{"formula": "SbNiSe3", "sg": "C2/m", "case": "at 4.5 GPa", "xc": "rVV10", "average DOS within approximately ±0.2 eV of the Fermi level [states/eV per atom]": 0.574}
{"formula": "Ge₂SbGaTe₅", "sg": "P3m1", "case": "+3% (0001) biaxial strain, out-of-plane dimension fixed", "xc": "vdW-DF-C09", "remark": "doubtful", "average DOS within approximately ±0.2 eV of the Fermi level [states/eV per atom]": 0.244}
{"formula": "LaBiTi₂O₆", "sg": "P4/mmm", "xc": "PW91", "average DOS within approximately ±0.2 eV of the Fermi level [states/eV per atom]": 0.612}
{"formula": "Sn", "sg": "Pm-3m", "xc": "PBE", "average DOS within approximately ±0.2 eV of the Fermi level [states/eV per atom]": 0.596, "⟨vF⟩ [10⁵ m/s]": 13.02, "shear modulus (VRH average) [GPa]": 13.07, "E_Hill [GPa]": 35.86, "c11 [GPa]": 105.1, "c12 [GPa]": 17.34, "experimental value": "Sn (body-centred tetragonal, I41/amd): shear modulus 19 GPa; Sn (β (tetragonal), I41/amd): Young's modulus 44 GPa"}
{"formula": "BaNbPt₄", "sg": "F4̄3m", "case": "in the unit cell of BaZrPt₄", "xc": "PBEsol", "average DOS within approximately ±0.2 eV of the Fermi level [states/eV per atom]": 1.198}
{"formula": "LaCdGe", "sg": "P6̄m2", "xc": "PBE", "average DOS within approximately ±0.2 eV of the Fermi level [states/eV per atom]": 0.642, "⟨vF⟩ [10⁵ m/s]": 3.867}
{"formula": "IrCu₂Al", "sg": "R3m", "case": "in the unit cell of AgCu₂Al", "xc": "optB88-vdW", "average DOS within approximately ±0.2 eV of the Fermi level [states/eV per atom]": 0.517}
{"formula": "PbSi₃C₂Ge₂", "sg": "Cmm2", "case": "at 5 GPa", "xc": "GFN1-xTB (tight binding)", "average DOS within approximately ±0.2 eV of the Fermi level [states/eV per atom]": 0.256}
{"formula": "hcp titanium", "case": "+1.6% (0001) biaxial strain", "xc": "PBE", "average DOS within approximately ±0.2 eV of the Fermi level [states/eV per atom]": 1.109, "⟨vF⟩ [10⁵ m/s]": 2.676, "E_strain [meV per atom]": 5.274, "mean in-plane normal stress in the tension-positive convention [GPa]": 2.940}
{"formula": "PdPt₂Ni", "sg": "Pmmm", "xc": "optB88-vdW", "average DOS within approximately ±0.2 eV of the Fermi level [states/eV per atom]": 1.646, "⟨vF⟩ [10⁵ m/s]": 2.594, "DOS spin polarization near EF [%]": -30.34, "maximum spin magnetic moment on a single atom [μ_B]": 0.733}
{"formula": "Co₄Pd", "sg": "Cmcm", "case": "uniaxial strain ε = -3% along [100]", "xc": "PBE", "average DOS within approximately ±0.2 eV of the Fermi level [states/eV per atom]": 0.830, "DOS spin polarization near EF [%]": -62.79, "maximum spin magnetic moment on a single atom [μ_B]": 1.869, "E_strain [meV per atom]": 6.865, "longitudinal stress in uniaxial tension (+) or compression (−) [GPa]": -6.708}
{"formula": "InSbPAs", "sg": "Pmm2", "xc": "PW91", "average DOS within approximately ±0.2 eV of the Fermi level [states/eV per atom]": 0.278}
{"formula": "V₂S₂SeTe", "sg": "P3m1", "xc": "PBE+D3(BJ)", "average DOS within approximately ±0.2 eV of the Fermi level [states/eV per atom]": 0.536, "DOS spin polarization near EF [%]": -10.21, "maximum spin magnetic moment on a single atom [μ_B]": 0.812}
{"formula": "CaLaPd₄As₄", "sg": "C2/m", "case": "in the unit cell of SrLaPd₄As₄", "xc": "PBEsol", "average DOS within approximately ±0.2 eV of the Fermi level [states/eV per atom]": 0.391}
{"formula": "Ga4NSb3", "sg": "Amm2", "xc": "SCAN", "average DOS within approximately ±0.2 eV of the Fermi level [states/eV per atom]": 0.286}
{"formula": "HfZrTiN₃", "sg": "P3m1", "case": "uniaxial strain ε = +2% along [0001]", "xc": "PBEsol", "average DOS within approximately ±0.2 eV of the Fermi level [states/eV per atom]": 0.342, "E_strain [meV per atom]": 4.313, "longitudinal stress in uniaxial tension (+) or compression (−) [GPa]": 6.638}